Q: What does transition-state theory on optB88-vdW//r²SCAN+rVV10 give for HfCl4 adsorbed on a full inhibitor layer of 1,2,4-triazole (bound by triazole → C2H2N3* + ½ H2; 5.4 per nm²), less one molecule per cell, on bare copper(111) (supercell area of 1.48 nm²) (remark: not checked against measurements; the inhibitors move aside, over an unknown barrier; with estimated vibrations)?
A: The Arrhenius parameter Ea of molecular desorption at 250 °C is 1.63 eV, the log10 k_des (k_des in s⁻¹) for desorption of the intact molecule at 150 °C is -2.6, the log10 k_des (k_des in s⁻¹) for desorption of the intact molecule at 250 °C is 1.1 and the log10 k_des (k_des in s⁻¹) for desorption of the intact molecule at 350 °C is 3.6.

Task: estimate the DFT-r2SCAN result for the (131) twin boundary of C54 TiSi2 with an interstitial N atom (most stable interstitial site, one solute atom per 0.73 nm², with a the shortest axis and c the longest) (remark: not checked against measurements).
Answer: solute segregation energy from a bulk interstitial position in TiSi2 (negative for binding) -1.00 eV

Q: What does RPBE//rev-vdW-DF2 give for the reaction Al(CH3)3* → Al(CH3)2* + CH3* on Al-terminated θ-CuAl2(001) precovered with 1.6 hfac per nm² (1.83 nm² cell, hfac: hexafluoroacetylacetonate) (remark: the surface itself rearranges; the barrier may be far too high, as the path may not begin at the reactant's lowest pose; the layer rearranges into a higher form than its reference, and a lower one may exist)?
A: The forward activation barrier from the adsorbed reactant is 0.65 eV.

Task: estimate the scalar-relativistic ωB97M-V result for a pair of neutral Al and Sc atoms in vacuum (lowest potential curve found, separated-atom asymptote set to zero) (remark: not checked against measurements).
Answer: interatomic potential energy U(r) at r = 0.15 Å 9680.3 eV, interatomic potential energy U(r) at r = 0.2 Å 5548.2 eV, interatomic potential energy U(r) at r = 0.25 Å 3492.6 eV, interatomic potential energy U(r) at r = 0.3 Å 2381.9 eV, interatomic potential energy U(r) at r = 0.35 Å 1698.2 eV and interatomic potential energy U(r) at r = 0.4 Å 1195.5 eV

Task: estimate the PBE0-D3(BJ)//ωB97X-D3(BJ) result for the gas-phase dissociative electron attachment e⁻ + SeF6 → SeF5⁻ + F (remark: not checked against measurements).
Answer: thermochemical threshold Eth(0 K) -1.57 eV

Task: estimate the DFT-r2SCAN result for an O atom (neighbours In at 2.09 Å (which has 5 O), In at 2.16 Å (4 O), In at 2.19 Å (5 O), In at 2.24 Å (6 O); 3.03 Å from the defect) at an O vacancy (charge +1; the missing O was bonded to 1 In and 2 Zn; nearest metals Zn at 1.8 Å, In at 2.1 Å, Zn at 2.5 Å, In at 3.5 Å and In at 3.5 Å) in amorphous indium zinc oxide with an atomic In:Zn ratio of 2:1 (remark: not checked against measurements; a learned potential made the glass; this form is never the stable one in HSE06).
Answer: ¹⁷O isotropic hfcc -42.3 MHz, ¹⁷O HFC tensor principal value of least magnitude -25.9 MHz, ¹⁷O hyperfine tensor eigenvalue of second-largest magnitude -26.0 MHz and oxygen-17 principal hyperfine parameter A of largest magnitude -75.0 MHz

Task: estimate the a mean-field microkinetic model on rev-vdW-DF2 (worse than guessing on published processes) result for thermal ALD of MoSi2 on Si-terminated hexagonal MoSi2(10-11) from MoO2Cl2, then SiH4, then H2 (doses: 10 Pa for 2 s then 100 Pa for 10 s then 100 Pa for 10 s, with 5 s purges) (remark: this model missed its lab check; some by-products' volatility is assumed; saturation is unsure, as dense layers rebuild the surface; no growth of MoSi2, with solid SiO2 favoured; that may be false, as this functional puts deposition too far uphill; not yet steady).
Answer: net Mo gain per ALD cycle at a substrate temperature of 100 °C 0.023 atoms/nm², net Si gain per ALD cycle at a substrate temperature of 100 °C 0.046 atoms/nm², net Mo gain per ALD cycle at a substrate temperature of 200 °C 0.00 atoms/nm² and net Si gain per ALD cycle at a substrate temperature of 200 °C 0.00 atoms/nm²

Q: What does DFT-r2SCAN give for Si on Ta's site in TaC in Fm-3m (remark: not checked against measurements)?
A: The heat of solution of silicon (references: bulk Si and bulk Ta) is 3.58 eV.